{"compound": "OH-terminated α-cristobalite SiO2(101) bearing 4.9 single Si–OH groups per square nanometer", "system": "surface Si atom (bonded to 3 O, and to O of the adsorbate; 1.9 Å below the adsorbate-free surface's top heavy atom) beside reacted MeCHO (turned into C2H5O2 (with OH from the slab, on Si)), adsorbed at a surface density of 0.61 × 10¹⁴ per cm²", "method": "r2SCAN+rVV10", "remark": "other products may be lower", "length of the shortest silicon–oxygen bond [Å]": 1.61, "maximum Si–O bond length [Å]": 1.62, "length of the Si-O bond to the adsorbed species [Å]": 1.61}